| formula | case | theory | In–N(amine) Wiberg bond index |
|---|---|---|---|
| aqueous-phase [In(C2H8N2)3]3+ | octahedral, singlet, ligand bound by 6 amine N; ligand, in any protonation state: ethylenediamine | ωB97M-V/SMD//B3LYP-D4 with no outer waters | 0.36 |